Computed values

a (110)-oriented Cu4P8Si surface [I4_1/a] was studied in r2SCAN, where its surface energy equals 0.93 J/m².
a (113)-oriented BiBr4O4Pr3 surface [P4mm] was studied in r2SCAN, where its surface energy equals 0.54 J/m².
LaRh3Sb2 [C2/m] was studied in r2SCAN, where its formation energy equals -0.82 eV per atom.
Within r2SCAN, half-Heusler HfIrSb [F-43m] is found to have a shear modulus of 79 GPa and a Young's modulus of 204 GPa.
Within r²SCAN+rVV10, a (011)-oriented F5NaZn2 surface [Cmcm] is found to have a surface energy of 0.66 J/m².
Ag_Cd in beta-cadmium diphosphide was studied in r²SCAN, against HSE06's band edges, where its defect's deepest level, from the nearer band edge equals 0.47 eV and its dopant acceptor level above the valence-band top equals 0.47 eV.
Within r2SCAN, AsGaSZn [R3m] is found to have an electronic permittivity by r2SCAN of 7.95.
Within r2SCAN, Sc5Se4S [I4/m] is found to have an elongation of the equilibrium shape of 1, a flatness of the equilibrium shape of 1.012, a share of the equilibrium shape on its main form of face of 66 %, a mean surface energy of the equilibrium shape of 0.53 J/m², a formation energy of a 5 nm particle of -1.774 eV per atom and a sphericity of the equilibrium shape of 0.81.
double perovskite barium magnesium tungstate [Fm-3m] was studied in r²SCAN+U, where its calculated band gap equals 3.43 eV.
Within r2SCAN, the (0001) surface of rhombohedral Sb [R-3m] (remark: on (0001)) is found to have a barrier to splitting adsorbed H2O in r2SCAN of 1.76 eV, a barrier to splitting gaseous H2O in r2SCAN of 1.64 eV, an energy of H2O's fragments side by side in r2SCAN of 1.31 eV and a transition-state energy for splitting H2O in r2SCAN of 1.639 eV.
Ba7O32ScW8 [I-4] was studied in B3LYP, where its calculated band gap equals 1.76 eV.
Within HSE06, La2Mn6Rh7SbO24 [P-1] (remark: the magnetic order is undecided) is found to have a largest atomic moment of 4.08 μB and a magnetisation of 0.16 T.
The (010) surface of Y2ZrPd3Al3 [Amm2] was studied in r²SCAN+rVV10, where its work function equals 3.25 eV.
Sn4P3 [R-3m] was studied in r2SCAN, where its shear modulus equals 41 GPa and its Young's modulus equals 98 GPa.
A dilute Nb solute in V3GaC [Cmcm] was studied in r2SCAN, where its heat of solution of Nb equals -0.01 eV, its heat of solution of Nb at saturation equals 0.32 eV and its change of volume by one atom of Nb equals 4.7 Å³.
The (112) surface of Mg2Zr5O12 [P-1] was studied in r2SCAN, where its ionization potential equals 6.94 eV.
Within r2SCAN, Ba5O96SrTa36 [C2] is found to have a volume of 13.1 Å³ per atom.
SrGa2Te4 [Cccm] was studied in r²SCAN+rVV10, where its shear modulus equals 18 GPa and its Young's modulus equals 44 GPa.
AsNi2 [Cmc2_1] was studied in RPBE, where its adsorption energy of H by RPBE equals -0.46 eV.
Within r²SCAN+rVV10, cadmium germanium nitride [Pna2_1] is found to have a formation energy of -0.15 eV per atom.
half-Heusler BiLaPd was studied in r²SCAN+rVV10, where its net magnetic moment equals 0.00 μB per atom.
The (001) surface of UCoGa5 [P4/mmm] was studied in r2SCAN, where its work function equals 4.35 eV.
Within r2SCAN, GaRu3Sc4 [R-3m] (face: (1 1 0)) is found to have a surface energy of the lowest termination of (110) of 1.51 J/m² and a work function of the lowest termination of (110) of 4.00 eV.
Within r2SCAN, BaCe2O4 [Pnma] is found to have a formation energy of -3.43 eV per atom.